At the HSE06@PBE level, Ga2AlInO6 (Cm) (1 + 1 superlattice) shows a calculated electronic band gap of 4.04 eV.

According to DFT (PBEsol), AlGaN2 (#156) (m/n superlattice, m = 3, n = 3) has a mean atomic volume of 10.9 Å^3/atom.

According to PBE+rVV10L, BrClPd (#9) (m/n superlattice, m = 1, n = 1) (remark: doubtful: it includes the strain energy of another functional's geometry) has an E_f of -0.49 eV atom⁻¹.

According to DFT (PBE), WNbMo2 (Fm-3m) has an electronic DOS in a window of about ±0.4 eV centered on the Fermi energy of 0.500 states/eV per atom.

At the PET-OMat-S (machine-learned potential) level, Cl6CsRbSn (#216) (m/n superlattice, m = 1, n = 1) shows a bulk modulus B of 9 GPa.

At the r2SCAN+rVV10 level, a two-dimensional structure of Bi2GeSeTe3 (bilayer, 0° twist, Se atop Te) (remark: doubtful) shows a vacuum work function of 4.07 eV.

At the PET-MAD-S 1.6+D3(BJ) (machine-learned potential) level, a two-dimensional structure of SSeSn shows an E_f of -0.43 eV atom⁻¹.

According to PBE+D2, a sheet of In2SeS (two layers, turned 180°, Se over a hollow) (remark: doubtful) has a VBM depth below vacuum of 6.03 eV.

According to DFT (PBEsol), NaAgAu2O2 (Cmme) (1 + 1 superlattice) has a density ρ of 8.637 g cm⁻³, a mean nearest-neighbor separation of 2.040 Å, a lattice parameter a of 6.635 Å, a unit-cell edge length b of 7.504 Å, a lattice constant c of 8.600 Å and a mean separation ⟨d⟩ between silver and its 2 closest neighbors of 2.107 Å.

At the SevenNet-0 (machine-learned potential) level, Ag2Na2SeTe (#99) (m/n superlattice, m = 1, n = 1) shows a mean atomic volume of 24.4 Å^3/atom.

At the HSE06@PBE level, HfZrGeSiO8 (I-4) (1 + 1 superlattice) shows a calculated electronic band gap of 6.43 eV.

At the CHGNet 0.3.0 (machine-learned potential) level, LiSc (#123) (m/n superlattice, m = 3, n = 3) (remark: doubtful: it relaxed to a cell whose proportions differ from the given one's by over 8%) shows a mean atomic volume of 22.0 Å^3/atom.

According to DFT (PBE), Li2NbO7SrTa (#107) (m/n superlattice, m = 1, n = 1) has a direction-averaged hole mass m_h (harmonic mean) of 1.653 m_0.

At the DFT (PBEsol) level, FeNiB2 (P21/m) (2 + 2 superlattice) shows a density ρ of 7.363 g cm⁻³, a mean nearest-neighbor separation of 1.944 Å, a lattice parameter a of 3.921 Å, a unit-cell edge length b of 3.016 Å, a lattice constant c of 5.195 Å and a conventional-cell β of 91.66 deg.

According to DFT (PBEsol), Cu2Sb-type manganese aluminum germanide (#129) has an electronic DOS in a window of about ±0.4 eV centered on the Fermi energy of 0.572 states/eV per atom, a spin polarization ratio near the Fermi energy of -38.93 % and a largest local magnetic moment (spin contribution) of 1.798 μ_B. Experimentally, it has an ordered moment of 1.7 μB (Cu2Sb type, for Mn, M(I) site).

At the PBE+D3(BJ) level, defect chalcopyrite cadmium gallium sulfide (#82) (remark: doubtful: it includes the strain energy of another functional's geometry) shows an E_f of -0.78 eV atom⁻¹.